| formula | symmetry | system | method | remark | isotropic ²⁷Al HFCC [MHz] | axial part b of the aluminum-27 hyperfine interaction (A∥ = A$_{iso}$ + 2b) [MHz] |
|---|---|---|---|---|---|---|
| alpha-Al$_2$O$_3$ | - | Mo$_{\mathrm{Al}}$ center, charge +2, spin 1/2, about C1 symmetry, nucleus: Al with 6 O at 1.80 to 2.06 Å, 2.89 Å from the atom with the most spin | HSE06 | the isotropic part lacks core polarization | 20.0 | 1.30 |
| wurtzite AlN | P63mc | Li on Al's site, charge 0, spin 1, about Cs symmetry, nucleus: Al with 4 N at 1.87 to 1.91 Å, 1.89 Å from the atom with the most spin, mean of 2 alike | DD-PBE0 on HSE06 geometries | the isotropic part lacks core polarization | -13.0 | 0.53 |